{"compound": "(001) surface of monoclinic WO₃, bare at first, then loaded with 2.8 HBr per nm²", "system": "1.08 nm^2 surface supercell", "method": "rev-vdW-DF2//r²SCAN+rVV10", "shift of the vacuum level from the unmodified surface, relative to the potential deep in the slab [eV]": -0.01}
{"compound": "Ge(100)-(2×1)-Cl with Cl–Ge–Ge–Cl dimers, after uptake of 12.5 O per nm²", "system": "1.28 nm^2 surface supercell", "method": "rev-vdW-DF2//r²SCAN+rVV10", "remark": "a rebuilt layer, which a real surface needn't reach; r2SCAN+rVV10 missed its lab check on level shifts", "shift of the vacuum level from the unmodified surface, relative to the potential deep in the slab [eV]": -0.12}
{"compound": "initially bare hexagonal La2O3(0001), after replacing 3.3 O per nm² by 2 F each", "system": "1.20 nm² cell", "method": "RPBE//r²SCAN+rVV10", "remark": "a rebuilt layer, which a real surface needn't reach", "shift of the vacuum level from the unmodified surface, relative to the potential deep in the slab [eV]": -0.29}
{"compound": "diamond(111), with one H on each top C atom, after replacing 1.1 H per nm² by F", "system": "0.88 nm² cell", "method": "r²SCAN+rVV10", "remark": "this method missed its lab check on level shifts", "shift of the vacuum level from the unmodified surface, relative to the potential deep in the slab [eV]": 0.32}
{"compound": "previously adsorbate-free (110) face of rutile-structure SnO₂ in which 2 bromine atoms take the place of each of 1.6 oxygen atoms per nm²", "system": "1.29 nm^2 surface supercell", "method": "HSE06//r²SCAN+rVV10", "remark": "sensitive to the slab's thickness", "shift of the vacuum level from the unmodified surface, relative to the potential deep in the slab [eV]": 0.09}
{"compound": "originally adsorbate-free Si(111) in the (2×2) adatom/rest-atom reconstruction, with 1.3 I nm⁻² added by adsorption", "system": "1.53 nm^2 surface supercell", "method": "rev-vdW-DF2//r²SCAN+rVV10", "remark": "a rebuilt layer, which a real surface needn't reach; r2SCAN+rVV10 missed its lab check on level shifts", "shift of the vacuum level from the unmodified surface, relative to the potential deep in the slab [eV]": 0.10}
{"compound": "β-Si₃N₄(10-10) after N → 3 Br substitution at 2.3 sites/nm² on the clean surface", "system": "1.32 nm^2 surface supercell", "method": "RPBE//r²SCAN+rVV10", "remark": "a rebuilt layer, which a real surface needn't reach", "shift of the vacuum level from the unmodified surface, relative to the potential deep in the slab [eV]": -0.01}
{"compound": "fluorinated anatase-phase TiO₂(001) with 4.7 nm⁻² terminal F, after adsorbing 6.2 nm⁻² of HF", "system": "1.28 nm^2 surface supercell", "method": "HSE06//r²SCAN+rVV10", "remark": "a rebuilt layer, which a real surface needn't reach", "shift of the vacuum level from the unmodified surface, relative to the potential deep in the slab [eV]": -0.45}
{"compound": "initially bare α-MoO3(010), after replacing 1.5 O per nm² by S", "system": "1.29 nm² cell", "method": "rev-vdW-DF2//r²SCAN+rVV10", "remark": "the slab may be too thin", "shift of the vacuum level from the unmodified surface, relative to the potential deep in the slab [eV]": -0.37}